compound, space group, method, remark, average DOS within approximately ±0.2 eV of the Fermi level [states/eV per atom]
PbSi2Ge3, I-4m2, PBE, doubtful, 0.059